Computed values

Within GGA-PBEsol, EuScZn4 (Pmmm) is found to have a ρ of 6.916 g/cc, an average nearest-neighbor distance of 2.662 Å, a cell parameter a of 3.193 Å, a unit cell dimension b of 4.419 Å, a lattice constant c of 7.800 Å and a ⟨d_NN⟩ (Eu site, 14-fold coordination) of 3.106 Å.

Within HSE06+D3, MgCd3At8 (No. 121) is found to have a ρ of 6.252 g/cc, an average nearest-neighbor distance of 2.868 Å, a cell parameter a of 6.337 Å, a lattice constant c of 27.00 Å, an average distance from Mg to its 4 nearest neighbors of 2.833 Å and an average distance from Cd to its 4 nearest neighbors of 2.895 Å.